Simulation summary

gaseous Rh(N2)⁺, triplet, cation of: (dinitrogen)rhodium; ωB97X-D3(BJ); distance between the central Rh atom and a coordinating N atom: 2.122 angstrom